ordered CdS₀.₄Se₀.₂Te₀.₄ (R3m, no. 160) | r2SCAN+D3(BJ) (remark: doubtful: it includes the strain energy of another functional's geometry) | formation energy: -0.64 eV per atom
Ba₂NI (R3̄m, no. 166) | PBE | formation energy: -1.09 eV per atom
ordered Hf₀.₅Zr₀.₂₅Ti₀.₂₅N (Cmmm, no. 65) | LDA (remark: doubtful: it includes the strain energy of another functional's geometry) | formation energy: -2.42 eV per atom
SrZrO2Te (P4/mmm) | PBEsol | formation energy: -2.25 eV per atom
Co3Ni5Ge2Si2 (P3m1) | PBE (remark: doubtful: it includes the strain energy of another functional's geometry) | formation energy: -0.29 eV per atom
BaSnTi₂O₆ (Imm2, no. 44) | RPBE (remark: doubtful: it includes the strain energy of another functional's geometry) | formation energy: -2.48 eV per atom
La2AlLuO6 (Pm) | SevenNet-0 (machine-learned potential) | formation energy: -3.37 eV per atom
Ge₃Hf₃N₈ (P6̄, no. 174) | PBE (remark: doubtful: it includes the strain energy of another functional's geometry) | formation energy: -0.68 eV per atom
Sr₂HfSnO₆ (P4/mmm, no. 123) | PBEsol | formation energy: -2.84 eV per atom
CdSnO₂ (P4/nmm, no. 129) | LDA | formation energy: -1.09 eV per atom
CeRh₂As₂ (P4/nmm, no. 129) | MACE-MPA-0 (machine-learned potential) | formation energy: -0.93 eV per atom
zirconium disulphide (ZrS₂) (Pca2₁, no. 29) | r²SCAN | formation energy: -1.71 eV per atom; vs measured: ZrS2 (trigonal, P-3m1): formation enthalpy = -569 kJ/mol
ordered Mg₀.₁₂₅Cd₀.₁₂₅Zn₀.₇₅S (P4̄2m, no. 111) | PBE+D3(BJ) | formation energy: -0.92 eV per atom
CdSn₂O₅ (Cmcm, no. 63) | MACE-MPA-0 (machine-learned potential) | formation energy: -1.62 eV per atom
MoWTe4 (P-6m2) | optB88-vdW | formation energy: -0.12 eV per atom
V₂MoSe₆ (P4₂/mnm, no. 136) | r²SCAN (remark: doubtful: it includes the strain energy of another functional's geometry) | formation energy: -0.55 eV per atom